Task: estimate the r²SCAN result for the (010) facet of Mn₂FePb₃ in Cmmm, orthorhombic.
Answer: surface formation energy 0.73 J m-2

Task: estimate the r²SCAN result for the (120) surface of AgCu7Ga8O16 in C2/m.
Answer: surface formation energy 0.84 J m-2

Task: estimate the r²SCAN result for the (021) facet of Gd₈Al₇MoO₂₄ in P-1, triclinic.
Answer: surface formation energy 1.55 J m-2

Q: What does r2SCAN+rVV10 give for the (110) facet of Ag₃BiSe₄ in C2/m, monoclinic?
A: The surface formation energy is 0.56 J m-2.